Computed values

## beta-V₂N
r2SCAN results
bulk modulus B: 287 GPa

## LiSbO₃ (Pnna)
r2SCAN results
bulk modulus B: 116 GPa

## Ir₄SnCeBa₈O₂₄ (R3̄m)
r2SCAN results
volume per atom: 14.4 A^3/atom

## WAl₂N₄ (Pc)
r2SCAN results
formation energy: -0.98 eV atom⁻¹

## Bi₄Ba₃ (I4/mmm), treated as non-magnetic
r2SCAN results
volume per atom: 40.0 A^3/atom

## RuFeV₂As₂ (P2₁/m)
r2SCAN results
density: 8.02 g/cm^3
formation energy with respect to competing phases: 92 meV/atom
E_coh: 4.70 eV atom⁻¹
N(EF): 0.60 per eV per atom

## CrAg₂Si (P4mm)
r2SCAN results
density: 8.33 g/cm^3
formation energy with respect to competing phases: 45 meV/atom
E_coh: 3.55 eV atom⁻¹
N(EF): 0.21 per eV per atom

## SnGeS₃(101) surface (Pnma)
r2SCAN+rVV10 results
surface energy γ: 0.23 J m-2

## Fe₂O₃ (C2/m)
r2SCAN+U results
magnetic moment per atom: 0.50 μ_B/atom
experiment: Fe2O3 (maghemite (γ)): saturation moment per atom 0.472 μB (0 K)

## ZnRh (Pm3̄m)
r2SCAN results
volume per atom: 13.3 A^3/atom

## TcNdAsO (P4/nmm)
r2SCAN results
remark: 4f moments left out; the magnetic order is undecided
magnetic moment per atom: 0.19 μ_B/atom

## Fe₂LaGe₂ (I4/mmm)
PBEsol results
density: 7.89 g/cm^3
formation energy with respect to competing phases: -9 meV/atom
N(EF): 0.71 per eV per atom

## CmSBr (Pmmn)
r2SCAN+rVV10 results
volume per atom: 30.1 A^3/atom

## PtN₈O₂₂ (P3̄), treated as non-magnetic
r2SCAN+rVV10 results
formation energy: -0.25 eV atom⁻¹

## AcFe2Ge2 (I4/mmm)
r2SCAN results
maximum local magnetic moment: 2.74 Bohr magnetons
volume magnetization μ0M: 0.00 T
modulus of the electron spin polarization P(EF): 0.00 %
energy gain of the FM state over the most stable alternative spin configuration: -41 meV per magnetic atom

## CaMgMo2N4 (P63/mmc)
HSE06 results
computed direct band gap: 1.95 eV

## Mo₈Ba₈O₂₃ (I4/mmm)
r2SCAN results
volume per atom: 13.6 A^3/atom

## CoMn₃(310) surface (P4₂/mnm)
r2SCAN results
surface energy γ: 2.00 J m-2

## ThBa₂GeO₆ (Fm3̄m)
r2SCAN results
density: 7.53 g/cm^3
formation energy with respect to competing phases: 126 meV/atom
E_coh: 6.13 eV atom⁻¹

## Ir₂Ni₂BaRb₃O₁₂(022̄1) surface (R3m)
r2SCAN results
surface energy γ: 0.57 J m-2

## Mo₅V₂N₈ (P6₃/mcm), treated as non-magnetic
r2SCAN results
volume per atom: 9.9 A^3/atom

## Co7NiPt2 (P4/mmm), double counting: fixed, bands: pbesol, kelvin: 600
PBEsol+DMFT at 600 K with a fixed double counting results
magnetic-ion contribution to the states at the poorer edge of the DMFT gap (0 if there is no gap or a wide band sets it): 0.00 %
average long-lived magnetic moment of the Co atoms from DMFT: 1.32 Bohr magnetons

## HgZnSe2 (I-42d)
HSE06 results
computed direct band gap: 0.96 eV
computed band gap with SOC: 0.84 eV

## Pd₁₃Co₂Ti₂Hf₃ (P4/mmm)
r2SCAN results
modulus of elasticity in shear: 95 GPa
E: 244 GPa